r2SCAN+rVV10 with HSE06 band edges gives interstitial H in SrSb2F12 in P-1 (in the growth that favours it most) (remark: further charges may be stable) a midgap formation energy of -0.22 eV.
r2SCAN with HSE06 band edges gives the Ga vacancy (V_Ga) in chalcopyrite CuGaSe₂ (in the growth that favours it most) (remark: further charges may be stable) a midgap formation energy of 1.46 eV.
r2SCAN+rVV10 with HSE06 band edges gives a N-for-O substitution (N_O) in C₂H₅NaO₆P₂Zn in P2₁/c (site 4e at 0.38 0.54 0.08, in equilibrium with the phases into which the crystal would decompose) a midgap formation energy of 2.09 eV.
r2SCAN with HSE06 band edges gives the Al vacancy (V_Al) in ordered Ga₀.₂₅Al₀.₇₅P in P4̄3m (in the growth that favours it most) (remark: further charges may be stable) a midgap formation energy of 3.72 eV.
r2SCAN with HSE06 band edges predicts that Mg on Cu's site in Cu2InAlS4 in I-4 (site 2c at 0 0.5 0.25, in the growth that favours it most) has a midgap formation energy of 0.35 eV.
r2SCAN+rVV10 with HSE06 band edges gives interstitial H in Hf2TeS6 in C2/m (in the growth that favours it most) a midgap formation energy of 0.90 eV.
r2SCAN+rVV10 with HSE06 band edges predicts that the S vacancy (V_S) in BaLaAuSeS₂ in Cmcm (in the growth that favours it most) (remark: further charges may be stable) has a midgap formation energy of 2.23 eV.
r2SCAN+rVV10 with HSE06 band edges gives the Ge vacancy (V_Ge) in Ba₂GeTe₂Se₂ in P2₁/m (in the growth that favours it most) a midgap formation energy of 1.85 eV.